{"formula": "PbCdSn2S4", "sg": "Imma", "xc": "PET-OMat-S (machine-learned potential)", "ΔE_f [eV/atom]": -0.45}
{"formula": "CdInPS", "sg": "R3m", "xc": "r²SCAN", "volume [A^3/atom]": 25.6}